At the r²SCAN level, AcOBr (P4/nmm) (at 300 K) shows a κ_L along a in a single 100 nm grain of 5.2 W/(m K), a b-axis κ_ph within one 100 nm crystallite of 5.2 W/(m K) and an intragrain lattice thermal conductivity along c for a grain size of 100 nm of 1.2 W/(m K).

At the HSE06+SOC level, electrons as charge carriers in mercury cadmium zinc telluride Hg2Cd2ZnTe5 (I-4m2) shows a Seebeck coefficient α for a doping density of 1e+18/cm³ at 600 K of -240 uV/K and a Seebeck coefficient α for a doping density of 1e+19/cm³ at 600 K of -95 uV/K.

According to r²SCAN, CaAlAsO (P6_3mc) has a mean phonon frequency ⟨ω⟩ for Ca atoms of 186 1/cm, a mean phonon frequency ⟨ω⟩ for Al atoms of 356 1/cm, a mean phonon frequency ⟨ω⟩ for As atoms of 171 1/cm and a mean phonon frequency ⟨ω⟩ for O atoms of 393 1/cm.

At the r²SCAN level, enargite-type copper(I) tetrathiophosphate shows a bandgap at room temperature computed with the r²SCAN functional of 1.18 eV.